Simulation summary

DFT-PBEsol predicts that orthorhombic intermetallic Cu3Co (space group #47) has a formation energy per atom of 0.13 eV/atom.

SevenNet-0 (machine-learned potential) predicts that tetragonal B7PSb6 (space group #119) has a formation energy per atom of 0.29 eV/atom.